compound & symmetry & case & theory & remark & surface formation energy [J/m2] \\
\hline
CoAl$_4$ (001) & Imma & non-spin-polarized & r2SCAN meta-GGA & - & 1.30 \\
Ba$_3$Au$_4$Ga$_4$ (105) & Immm & - & r2SCAN meta-GGA & - & 0.68 \\
CsBi$_4$Se$_7$ (20$\bar{3}$) & C2/m & - & r2SCAN meta-GGA & - & 0.22 \\
Ti$_3$Co$_5$B$_2$ (110) & P4/mbm & - & r2SCAN meta-GGA & - & 2.92 \\
PbGeS2 & Pmc21 & (010) surface & r2SCAN+rVV10 & - & 0.50 \\
beta-pyrochlore CsOs$_2$O$_6$ (211) & - & - & r2SCAN+rVV10 & - & 1.05 \\
Zn$_3$Bi$_4$Sb$_2$ (100) & P$\bar{1}$ & - & GGA-PBEsol & perhaps lowered by a distortion & 0.40 \\
UCCl (001) & C2/m & - & r2SCAN+rVV10 & - & 0.13 \\